GLLB-SC run on Na5Cl4Br [C2/m] finished: computed band gap = 8.52 eV